DFT results

Calculations on Ag2RhZr(100) in I4/mmm (3.8 Å thick) with r2SCAN meta-GGA yield a work function of 4.0 eV. With DFT (PBEsol), we obtain for Au2ZrMg3(110) in Pmc21 (12.1 Å thick) a density of states within about 0.2 eV of the Fermi level of 0.561 states/eV per atom. With DFT (PBEsol), we obtain for Bi2PdLa(101) in P4/nmm (8.4 Å thick) a calculated band gap of 0.0 eV. Calculations on neutral W on the Ti site (site 1 of 2) in Ti3WO8 in P2/m (relative to the pure elements, supercell of 24 atoms) with r2SCAN meta-GGA (remark: doubtful: the cells may differ in a second way, such as a distortion that only some of them made, so their differences needn't come from the stated change) yield a defect formation energy of 3.5 eV. With HSE06 hybrid DFT, we obtain for neutral Sc on the Ru site (site 2 of 3) in Ru5VSc4 in P4/mmm (relative to the pure elements, supercell of 40 atoms) (remark: doubtful: it includes the strain energy of another functional's geometry) a defect formation energy of 1.8 eV. With MS-B86bl, we obtain for In4CoPd in P4/mmm a calculated band gap of 0.0 eV. With r2SCAN+D3(BJ), we obtain for BaGa2Al4 in Cmmm (remark: doubtful: it includes the strain energy of another functional's geometry) an energy of formation of -0.3 eV/atom. With r2SCAN meta-GGA, we obtain for Zn substituting for Cd in Cu2CdGeS2Se2 in C2 (1 in 4) a calculated widest gap near the Fermi level of 0.427 eV and a calculated gap between filled and empty levels of 0.427 eV. With GAM, we obtain for ordered Ga0.125Al0.875N in Fmm2 a calculated widest gap near the Fermi level of 3.268 eV and a calculated gap between filled and empty levels of 3.268 eV. Calculations on a Sn-for-Sb substitution in ordered ScAs0.5Sb0.5 in R-3m (1 in every 7 substituted) with mTASK yield a density of states within about 0.4 eV of the Fermi level of 0.167 states/eV per atom. Calculations on BiIn(101) in P4/nmm (13.8 Å thick) with r2SCAN meta-GGA yield a work function of 4.1 eV. With HSE06 hybrid DFT, we obtain for a Hf-for-Zr substitution in ordered Zr0.5Ti0.5MoSi2 in Pmm2 (1 in every 4 substituted) (remark: doubtful: it includes the strain energy of another functional's geometry) a substitution energy of 0.0 eV. Calculations on a neutral Cu vacancy in Pt2Pd9Cu in P4/mmm (48-atom cell, from the pure elements) with r2SCAN+SOC (remark: doubtful: it includes the strain energy of another functional's geometry) yield a defect formation energy of 1.5 eV. Calculations on a Ga-for-Pb substitution (next to 4 Se and 2 Te) in SnPb3Se3Te in Amm2 (1 in every 12 substituted) with r2SCAN meta-GGA yield a lattice constant a of 4.390 Å, a lattice constant b of 12.44 Å, a lattice constant c of 8.708 Å, a mean distance from the doped site to its 6 nearest neighbours of 3.058 Å and a change in volume per atom of -1.695 %. With HSE12s, we obtain for a Co-for-Pt substitution in Ag3Pt in Pm-3m (1 in every 8 substituted) a density of states within about 0.4 eV of the Fermi level of 0.208 states/eV per atom, a spin polarisation near the Fermi level of -1.61 %, a net spin moment of the cell of 1.975 μB and a largest spin moment on one atom of 2.064 μB. With PET-MAD-S 1.6 (machine-learned potential), we obtain for Bi2RbBr7(110) in P-1 (12.7 Å thick) a surface energy of 0.2 J/m2. Calculations on TiHf2N2 in C2/m with BEEF-vdW yield a density of states within about 0.4 eV of the Fermi level of 0.464 states/eV per atom. Calculations on ordered Hf1.5Zr0.5WSi3C6 in P31m with r2SCAN meta-GGA yield a volume of 13 Å³/atom. With DD-r2SCANH, we obtain for a Se-for-I substitution in MgH4O2I2 in C2/m (1 in every 6 substituted) a calculated gap between filled and empty levels of 3.561 eV, a net spin moment of the cell of 1 μB and a largest spin moment on one atom of 0.541 μB. With r2SCAN meta-GGA, we obtain for the (010) surface of HfW3C4 in C2/m (4.7 Å film) a density of states within about 0.2 eV of the Fermi level of 0.573 states/eV per atom. With r2SCAN meta-GGA, we obtain for Al4AuPd(101) in P4/mmm (13.7 Å thick) a density of states within about 0.2 eV of the Fermi level of 0.414 states/eV per atom. Calculations on BiIr2O6(11-20) in P-31m (5.3 Å thick) with HISS (remark: not the ground state) yield a net moment of 0.1 μB/atom. With optB88-vdW, we obtain for Pt2ScY in Fm-3m a density of states within about 0.2 eV of the Fermi level of 0.622 states/eV per atom and a mean Fermi velocity of 6.569 10⁵ m/s. With DFT (PBEsol), we obtain for AlAgSSe in Cc a volume of 22 Å³/atom.